At the DD-PBE0 on HSE06 geometries level, Si on Al's site next to Zn on Al's site in wurtzite AlN [P63mc] (charge +1, spin 1/2, about C1 symmetry, nucleus: Si with 4 N at 1.74 to 1.79 Å, part of the defect, 3.76 Å from the atom with the most spin) shows an integrated spin magnetization in the atom's Voronoi volume of 0.000 electrons.
According to HSE06 on r²SCAN geometries, a Ga atom (bonded to 4 O; 3.33 Å from the defect) at an O vacancy holding one H (charge +1; as H on metal; the missing O was bonded to 2 Ga and 1 Zn; nearest metals Zn at 1.6 Å, Ga at 1.7 Å, Ga at 3.1 Å, Ga at 3.1 Å and Ga at 3.3 Å) in amorphous In-Ga-Zn oxide (In:Ga:Zn = 1:4:1) (remark: such values missed their lab check; a learned potential made the glass) has a C_Q(⁷¹Ga) of -26.6 MHz.
According to r²SCAN+rVV10//rev-vdW-DF2, the reaction Ni(dmap)2* → Ni(CH3N(CH3)CH2C(CH3)O)(dmap)* + H* on Al-terminated NiAl(100) (dmap: 1-dimethylamino-2-propoxide) (remark: the same calculation in rev-vdW-DF2 missed its lab check; a bond is so stretched that an adsorbate may be little more than its pieces; the barrier may be too low, as DFT didn't follow the whole path) has an activation energy from the adsorbed reactant of 0.89 eV.
According to HSE06 on r²SCAN geometries, a Ga atom (bonded to 4 O; 2.80 Å from the defect) at interstitial H (charge +1; as a hydroxyl; nearest metals Zn at 2.4 Å, Zn at 2.6 Å, Ga at 2.6 Å, In at 2.8 Å and Ga at 2.8 Å) in amorphous 1:1:2 indium-gallium-zinc oxide (remark: such values missed their lab check; a learned potential made the glass) has a C_Q(⁷¹Ga) of 9.7 MHz.
At the harmonic transition-state theory on RPBE//rev-vdW-DF2 level, the reaction Rh(acac)3* → Rh(CH3C(O)CHC(CH2)O)(acac)2* + H* on Rh(211) precovered with 10.1 H per nm² (1.78 nm² cell, acac: acetylacetonate) (remark: may be too fast, as any rise to the separated fragments isn't counted; the reactant is unbound in this method, so this means little) shows a log10(k1/s⁻¹), forward step, T = 200 °C of 5.5, a log10(k1/s⁻¹), forward step, T = 300 °C of 6.8 and a log10(k1/s⁻¹), forward step, T = 400 °C of 7.7.
According to ωB97X-D3(BJ), the reaction of SiHI₂NH₂ with NH₃ to form SiI₂(NH₂)₂ and H₂ in the gas phase has an entropy of the singlet transition state relative to the separated reactants at 298 K and 1 bar of -166.0 J/(mol K) and a ZPVE term in the enthalpy barrier for the singlet channel with respect to infinitely separated reactants of -1.1 kJ/mol.
According to HSE06 ΔSCF on r²SCAN+rVV10 geometries, an O atom (in a molecule with no bond to the surface; bonded to C and Si; accepting an H bond from O; one of 3 alike) of intact adsorbed Si(nPr)(OMe)3 on low-cristobalite SiO₂ (101) facet terminated by single silanols at 4.9/nm² (0.61 nm⁻² coverage) (remark: its lab check passed, but had no case like this) has an O 1s BE (vs. E_vac of the adsorbate-free surface, one-point calibration to experiment) of 538.52 eV and an O 1s chemical shift referenced to the substrate's own O 1s line of 0.57 eV.
According to harmonic transition-state theory on RPBE//rev-vdW-DF2, N₂H₄* → NH₂NH* + H* on Ru(0001) with 1.3 hfac ligands per nm² preadsorbed (1.59 nm² cell, hfac: hexafluoroacetylacetonate) has a log10(k1/s⁻¹), forward step, T = 200 °C of 3.3, a log10(k1/s⁻¹), forward step, T = 300 °C of 5.2, a log10(k1/s⁻¹), forward step, T = 400 °C of 6.5 and a log10 of the reverse rate constant in s⁻¹ at 300 °C, per site at unit coverages of 0.9.
At the r²SCAN+rVV10 level, the band of the C-H stretch of CH3 bonded to two Mo and Pt (the highest in wavenumber of 3 such; one mode per cell) at the reacting site after the step Pt(MeCp)Me3 → Pt(MeCp)Me2* + Me* on bare Mo(110) (1.1 nm² cell) (remark: not checked against measurements; other bonds also changed, which the equation doesn't show; the product may have lower forms) shows an infrared intensity I⊥ (per cell, field perpendicular to the surface plane) of 1.1 km/mol.
According to DD-r²SCAN, the germanium–nitrogen complex (Ge_{Si}–N_{Si}) in diamond cubic Si [Fd3̄m, #227] (net magnetization 1 μB (q = 0), 0 μB (q = -1)) has a (0/−) charge transition level above the VBM of 0.87 eV and a (0/−) charge transition level below the CBM of 0.28 eV.
At the r2SCAN level, Mg on Cu's site in Cu2O [Pn-3m] (net spin 0 μB at charge +1 and 1 μB at charge 0) (remark: it has rearranged away from the named sites; depends on the cell's size; such barriers missed their lab check, and real ones can be far lower) shows a classical barrier for electron capture at charge state +1 (configuration-coordinate diagram) of 0.19 eV, a Marcus activation energy for electron capture by the defect in charge state +1 of 0.15 eV, a classical barrier for hole capture at charge state 0 (configuration-coordinate diagram) of 0.66 eV and a Marcus barrier for valence-band hole capture by the 0 charge state of 1.08 eV.
According to HSE06, Al on Si's site next to Cl on C's site in 4H-SiC [P63mc] (4H polytype, charge -1, spin 1/2, on the hexagonal site of C and the quasi-cubic site of Si, about C1 symmetry, nucleus: Si with 3 C at 1.83 to 1.84 Å, 1 Cl at 2.47 Å and 1 Si at 2.63 Å, with the most spin) (remark: the isotropic part lacks core polarization) has an A_iso(²⁹Si) of -128 MHz and a b(²⁹Si) (A∥ = a + 2b) of -45.4 MHz.